Task: estimate the r2SCAN-D4//ωB97X-D3(BJ) result for the gas-phase dissociative electron attachment e⁻ + GeH(NMe2) → Ge(NMe2)⁻ + H (remark: not checked against measurements; a ground state's spin is unsure).
Answer: thermochemical onset at 0 K 2.42 eV